| compound | symmetry | system | method | remark | result |
|---|---|---|---|---|---|
| Lu2SiO5 | P21/c | Ni substituting for Si, 1 in 4 | PBEsol+DMFT | - | largest lasting moment of a d shell in the paramagnet 1.589 μB; largest instantaneous moment of a d shell 1.877 μB |
| NiFe$_{2}$As | No. 139 | phosphorus replacing arsenic, sublattice concentration 1/9 | PBEsol+DMFT | - | largest lasting moment of a d shell in the paramagnet 2.012 μB; largest instantaneous moment of a d shell 2.433 μB |
| Cr$_{3}$CN | No. 63 | - | PBEsol+DMFT | - | largest lasting moment of a d shell in the paramagnet 0.363 μB; largest instantaneous moment of a d shell 1.979 μB |
| RhF$_{3}$ | No. 227 | oxygen replacing fluorine, x_O = 8.33% | PBEsol+DMFT | - | largest lasting moment of a d shell in the paramagnet 0.249 μB; largest instantaneous moment of a d shell 1.101 μB |
| CoZnSn | - | (100) film, about 10 Å thick (on the ordered crystal's own axes) | PBEsol+DMFT | - | largest lasting moment of a d shell in the paramagnet 0.419 μB; largest instantaneous moment of a d shell 1.392 μB; mass enhancement of the quasiparticles 1.499 |
| MnFe4Co2 | Fmm2 | Ru substituting for Fe (next to 6 Fe and 2 Mn), 25% Ru | PBEsol+DMFT | - | largest lasting moment of a d shell in the paramagnet 2.089 μB; largest instantaneous moment of a d shell 2.501 μB |
| SnPd$_{2}$Ti$_{2}$ | No. 166 | - | PBEsol+DMFT | - | largest lasting moment of a d shell in the paramagnet 0.511 μB; largest instantaneous moment of a d shell 1.705 μB; mass enhancement of the quasiparticles 1.462 |
| L12 AuCu3 | Pm-3m | Rh substituting for Cu, 16.7% Rh | PBEsol+DMFT | - | largest lasting moment of a d shell in the paramagnet 0.096 μB; largest instantaneous moment of a d shell 1.133 μB |
| CsCl-type CoTi | - | indium replacing titanium, sublattice concentration 1/16 | PBEsol+DMFT | - | largest lasting moment of a d shell in the paramagnet 0.558 μB; largest instantaneous moment of a d shell 1.624 μB |
| D019 MoCo3 | P63/mmc | - | PBEsol+DMFT | - | largest lasting moment of a d shell in the paramagnet 0.257 μB; largest instantaneous moment of a d shell 1.770 μB |
| Nb$_{7}$BaO$_{9}$ | No. 123 | - | PBEsol+DMFT | - | largest lasting moment of a d shell in the paramagnet 0.114 μB; largest instantaneous moment of a d shell 1.578 μB |
| Pt$_{5}$Cr$_{3}$ | No. 65 | - | PBEsol+DMFT | - | largest lasting moment of a d shell in the paramagnet 3.607 μB; largest instantaneous moment of a d shell 3.832 μB |
| Mo$_{2}$BaK$_{2}$O$_{8}$ | No. 166 | neutral barium-on-potassium antisite defect, 26-atom simulation cell | PBEsol+DMFT | - | largest lasting moment of a d shell in the paramagnet 0.768 μB; largest instantaneous moment of a d shell 1.647 μB |
| NiPt$_{2}$Fe | No. 99 | - | PBEsol+DMFT | - | largest lasting moment of a d shell in the paramagnet 2.487 μB; largest instantaneous moment of a d shell 2.743 μB |
| Cu | No. 225 | cobalt at a substitutional site, x_Co = 12.5% | PBEsol+DMFT | - | largest lasting moment of a d shell in the paramagnet 1.259 μB; largest instantaneous moment of a d shell 1.695 μB |
| Ga$_{2}$Mn$_{2}$S$_{5}$ | No. 164 | neutral gallium monovacancy, 36-atom simulation cell | PBEsol+DMFT | not the ground state | largest lasting moment of a d shell in the paramagnet 4.718 μB; largest instantaneous moment of a d shell 4.749 μB |